1. Sb6S4Se2Te3, neutral S-on-Se antisite defect (S_Se) (3-fold site) in a sheet, 30-atom simulation cell: DFT-PBEsol vertical distance between the top and bottom atoms 7.124 Å, mean outward displacement of first-shell atoms from the defect site -0.017 Å, maximum atomic displacement in the host lattice 0.033 Å